Calculated properties

HSE06 ΔSCF on r2SCAN+rVV10 geometries run on hydroxylated bixbyite In2O3(111) surface with 3.4 bridging OH groups per nm², N atom (in C4H12NSi; bonded to 2 C and Si, and to In of the surface) of the adsorbed product of the step O-H* + SiH2(NEt2)2 → O-SiH2(NEt2)* + HNEt2, coverage = 0.56/nm2 (remark: not checked against measurements; the product may have lower forms) finished: core-level N 1s binding-energy shift (relative to N bonded to 2 C and Si in gaseous SiH2(NEt2)2) = -0.43 eV
PBEsol ΔSCF on HSE06 geometries run on pseudomorphic Al0.25Ga0.75N on GaN(0001), N atom (bonded to 4 Ga at 1.91 to 1.97 Å; 2.4 Å from the defect's centre; 0.9 Å into the Al0.25Ga0.75N from the interface at the Ga face (0001) of GaN) at interstitial H (charge -1; 2.3 Å into the Al0.25Ga0.75N from the interface at the Ga face (0001) of GaN) in a stack (remark: atoms' shifts narrowly missed their lab check; one small model of the interface; the alloy is an ordered stand-in; includes this model's interface dipole) finished: core-level N 1s binding-energy shift (relative to the mean line inside the GaN without the defect) = -0.67 eV, initial-state part of the N 1s shift (relative to the mean line inside the GaN without the defect) = -0.66 eV, final-state (screening) part of the N 1s shift (relative to the mean line inside the GaN without the defect) = -0.01 eV